Sn3PtSe8 (P-3m1), +2% biaxial strain in the (0001) plane, other dimensions held; rev-vdW-DF2; mean nearest-neighbor separation 2.720 angstrom; shortest bond length from Se to its first coordination sphere 2.574 angstrom; longest Se bond length in the first coordination shell 2.774 angstrom
HfTi2TaO8 (#6), at the lattice parameters of HfTi2VO8; DFT (r2SCAN); mean nearest-neighbor separation 1.943 angstrom; ⟨dNN⟩ (Ta site, 6-fold coordination) 1.982 angstrom
Hf3GeO8 (#215), (111) biaxial strain, ε∥ = +2%, ε⊥ = 0; DFT-PBE; mean nearest-neighbor separation 1.988 angstrom; shortest bond length from Hf to its first coordination sphere 2.105 angstrom; longest Hf bond length in the first coordination shell 2.402 angstrom
MgNi3O4 (#166), (11-20) biaxial strain, ε∥ = +2.4%, ε⊥ = 0; DFT-PBEsol; mean nearest-neighbor separation 2.092 angstrom; shortest bond length from Mg to its first coordination sphere 2.092 angstrom; longest Mg bond length in the first coordination shell 2.117 angstrom